formula, method, remark, result
Cc Cu2SiS3(010) on Fm-3m K2O(110), r2SCAN+rVV10 with HSE06 band edges, -, valence offset (film less substrate) -0.287 eV; conduction offset (film less substrate) -0.996 eV
"Fm-3m Co2MnGe(100) on F-43m AlP(100), fit 2", r2SCAN+rVV10 with HSE06 band edges, this method failed a lab check: a barrier's change between two metals on one substrate, electron barrier 0.0601 eV; hole barrier 2.21 eV